At the GGA-PBEsol level, Cs8Ag3AuBi4 (C2/m) shows an atomic volume of 42.1 Å3/atom.
According to r2SCAN+rVV10, Al4 Co2 Ir1(0001) surface (R3̄m) (6.5 Å thick film) has a surface energy γ of 2.14 J/m^2.
According to r²SCAN, ordered Mg₁.₅Zn₁.₅La (R3m) has a formation energy of -0.28 eV per atom.
According to r2SCAN+rVV10, Ga2 Ni4 Sr1 Y2 (C2/m) has an average DOS within approximately ±0.4 eV of the Fermi level of 0.618 states/eV per atom.
At the rVV10 level, a neutral Cu interstitial in MnAt2 (C2/m) (36-atom cell) (remark: doubtful) shows a net μ_spin per cell of 0.000 μ_B and a maximum site-projected spin moment of 4.459 μ_B.
At the r²SCAN level, a Co substitutional on Cu (CoCu) (next to 6 Al and 6 Cu) in Ag2 Al3 Cu2 (R3m) (on 1 of 8 sublattice sites) shows an a-axis length of 2.824 Å, a length of lattice vector c of 44.97 Å, a ⟨d⟩ from the doped site to its 12 NNs of 2.666 Å and a relative change in mean atomic volume of -0.923 %.
At the MACE-MPA-0 (machine-learned potential) level, BaAl2Se2Te2 (Cccm) shows a formation energy of -1.10 eV per atom.
According to vdW-DF2, Br substituting for Te in Cs2PdSeTe (Cm) (1 in 7) (remark: doubtful) has a calculated maximum gap around the Fermi energy of 0.380 eV.
According to GAM, scandium orthoniobate(010) surface (C2/c) (10.5 Å thick film) (remark: doubtful: it includes the strain energy of another functional's geometry) has a surface energy γ of 0.64 J/m^2.
According to MACE-MPA-0 (machine-learned potential), 3R-ScAgO₂ has a formation energy of -2.41 eV per atom.
According to HSE, a (110) film of N1 O2 Zr5 (thickness ≈ 10 Å, indices referred to the ordered cell, Se substituted for the outermost O) has a calculated E_gap of 0.00 eV.
At the r²SCAN level, Ca1 N1 Pt1 (P4₂/mmc) shows an average DOS within approximately ±0.4 eV of the Fermi level of 0.288 states/eV per atom.
According to r²SCAN, a Pd substitutional on Ta (PdTa) in monoclinic indium orthotantalate (on 1 of 4 sublattice sites) has an energy of substitution of 11.20 eV.
According to r2SCAN-L, a neutral Ga vacancy (site 4 of 6) in Ga6Al2N7P (P3m1) (48-atom cell) has an average DOS within approximately ±0.4 eV of the Fermi level of 0.146 states/eV per atom.
At the MACE-MPA-0 (machine-learned potential) level, calcium carbonate-IIIb shows a formation energy of -2.44 eV per atom. In experiments on CaCO3 (marble (calcite), R-3c), the formation enthalpy is -1207 kJ/mol (298 K).
According to GGA-PBEsol, As3 Co1 Ir4 La2 (P4̄m2) has an a-axis length of 4.191 Å and a length of lattice vector c of 10.13 Å.
According to r²SCAN, a Co substitutional on Cu (CoCu) (site 2 of 2) in kesterite-type Cu₂ZnGeTe₄ (on 1 of 10 sublattice sites) has an a-axis length of 6.025 Å, a length of lattice vector c of 12.04 Å, a ⟨d⟩ from the doped site to its 4 NNs of 2.568 Å and a relative change in mean atomic volume of 0.466 %.
According to GGA-PBEsol, F7 Lu2 Tl1(100) surface (Cmmm) (10.3 Å thick film) has an ionisation energy of 7.71 eV.
At the GGA-PBEsol level, ordered In₀.₅Ga₀.₅S₀.₂₅Te₀.₇₅ (Cm) shows an average DOS within approximately ±0.4 eV of the Fermi level of 0.389 states/eV per atom.
At the SCAN+rVV10 level, a neutral In vacancy (site 2 of 2) in Au12In3Bi (Amm2) (32-atom cell) shows an average DOS within approximately ±0.4 eV of the Fermi level of 0.288 states/eV per atom.
According to MVS, Ag3 Br1 I2(010) surface (Imm2) (20.2 Å thick film) has an E_vac − E_CBM of 3.91 eV.
According to HSE, a neutral Au vacancy (VAu) (site 1 of 7) in Ag3 Au13 (Amm2) (32-atom simulation cell) has an average DOS within approximately ±0.4 eV of the Fermi level of 0.227 states/eV per atom.
According to HSE, Al2 C2 Hf3 V1(112̄0) surface (P3m1) (6.3 Å thick film) has a WF of 3.24 eV.
According to SOGGA, Ag1 Cu2 Sb2 Sr1(101̄0) surface (P3̄m1) (15.2 Å thick film) has an average DOS within approximately ±0.2 eV of the Fermi level of 0.443 states/eV per atom.